Computed values

one Br atom on free-standing graphene with a four-atom hole (one C and its three neighbours), at the TS for diffusion through the layer
functional: r²SCAN+rVV10
remark: bonds of the sheet break open
perpendicular distance to the sheet mid-plane: 0.00 Å
q$_{Bader}$(Br): 0.39 e
on-site magnetic moment of Br within the PAW radius: 0.00 μ_B
minimum guest-to-sheet bromine–carbon distance r$_{min}$: 1.84 Å
largest shift in position of a sheet atom: 0.52 Å
deformation energy E$_{def}$ of the sheet: 2.06 eV